Computed values

Calculations on Pd2Si on 3C-SiC(110) with DFT-r2SCAN yield a specific interfacial energy of 2.22 J m-2.